{"compound": "ZrMn2B2", "space_group": "I4/mmm", "system": "neutral B interstitial, 25-atom cell, from the pure elements", "method": "DFT-r2SCAN", "energy of formation [eV]": 1.53}
{"compound": "Sr2Pt6BP", "space_group": "R-3m, no. 166", "system": "P_i (q = 0), relative to the pure elements, supercell of 30 atoms", "method": "DFT (LDA)", "remark": "doubtful: it includes the strain energy of another functional's geometry", "energy of formation [eV]": -0.03}
{"compound": "Pb5SnS5Te", "space_group": "Cm, no. 8", "system": "Pb_i (q = 0), relative to the pure elements, supercell of 36 atoms", "method": "DFT-HSE06", "remark": "doubtful: it includes the strain energy of another functional's geometry", "energy of formation [eV]": 1.32}
{"compound": "Ga2Al2AsSb3", "space_group": "Pm, no. 6", "system": "V_Sb (q = 0) (site 6 of 6), relative to the pure elements, supercell of 32 atoms", "method": "r²SCAN+SOC", "remark": "doubtful: it includes the strain energy of another functional's geometry", "energy of formation [eV]": 3.06}
{"compound": "ordered ScTe0.5S0.5", "space_group": "R3m, no. 160", "system": "V_S (q = 0), relative to the pure elements, supercell of 28 atoms", "method": "DFT-r2SCAN", "energy of formation [eV]": 5.01}
{"compound": "Cd3Hg3SeTe5", "space_group": "Pmm2, no. 25", "system": "V_Cd (q = 0) (site 1 of 3), relative to the pure elements, supercell of 24 atoms", "method": "SOGGA11", "remark": "doubtful: it includes the strain energy of another functional's geometry", "energy of formation [eV]": 2.80}
{"compound": "Ba2Pd3AgSb4", "space_group": "P-4m2, no. 115", "system": "Ag_i (q = 0), relative to the pure elements, supercell of 30 atoms", "method": "optB88-vdW", "remark": "doubtful: it includes the strain energy of another functional's geometry", "energy of formation [eV]": 1.71}
{"compound": "PdZn5", "space_group": "P-62m, no. 189", "system": "V_Zn (q = 0) (next to 2 Pd and 10 Zn), Pd-rich limit, 36-atom supercell", "method": "DFT-HSE06", "remark": "doubtful: it includes the strain energy of another functional's geometry", "energy of formation [eV]": 0.45}
{"compound": "Cu2In3", "space_group": "P-3m1, no. 164", "system": "V_In (q = 0) (6-fold site), In-rich limit, 30-atom supercell", "method": "DFT-PBEsol", "energy of formation [eV]": 0.62}
{"compound": "LaYZnAl", "space_group": "F-43m, no. 216", "system": "V_La (q = 0), relative to the pure elements, supercell of 32 atoms", "method": "BLYP", "remark": "doubtful: it includes the strain energy of another functional's geometry", "energy of formation [eV]": 1.23}
{"compound": "HgP2", "space_group": "P-3m1, no. 164", "system": "P_Hg (q = 0), P-rich limit, 27-atom supercell", "method": "PET-MAD-S 1.6 (machine-learned potential)", "remark": "doubtful: it includes the strain energy of another functional's geometry", "energy of formation [eV]": 1.35}
{"compound": "Y3Ag3SnSe8", "space_group": "R-3m, no. 166", "system": "V_Y (q = 0), relative to the pure elements, supercell of 30 atoms", "method": "r²SCAN+SOC", "remark": "doubtful: it includes the strain energy of another functional's geometry", "energy of formation [eV]": 7.05}